DFT results

the gas-phase oxidative addition IrH(PF3)3 + H2 → IrH3(PF3)3
functional: r2SCAN-D4//ωB97X-D3(BJ)
remark: the same calculation in ωB97M-V missed its lab check on transition metals' reaction enthalpies
reaction enthalpy ΔHr (298 K): -123.0 kJ/mol